crystal, system, theory, remark, log10(ν / s⁻¹) of the reaction out of the adsorbed state at 250 °C, "log10 k_fwd (k_fwd in s⁻¹, adsorbed reactant) at 250 °C"
"model SiOCH: methylated a-SiO2, 2.8 Si-CH3 nm⁻², 1.4 OH nm⁻²", "reaction SiMe3(NHSiMe3) → hmds* + H* (by N-H scission, opening one of the surface's Si-O bonds; SiMe3(NHSiMe3) = hexamethyldisilazane), surface cell area 1.45 nm², p = 10 Pa", transition-state theory on r²SCAN+rVV10, this method missed its lab check on sticking probabilities; a higher saddle may lie on the way; one patch of a glass that a learned potential made; the saddle may be that of another motion; the slab may have a lower form; with estimated vibrations, 11.6, -8.2
clean Ru(0001), "reaction Hf(NMe2)4 → Hf(NMe2)3* + NMe2* (Hf(NMe2)4 = tetrakis(dimethylamido)hafnium) at a full inhibitor layer of acetic acid (bound by AcOH → C2H3O2* + ½ H2; 7.6 per nm²), surface cell area 1.57 nm², p = 10 Pa", transition-state theory on r²SCAN+rVV10, "not checked against measurements; from a constrained structure, not a true saddle; the inhibitors move aside, over an unknown barrier; with estimated vibrations", 8.6, -37.9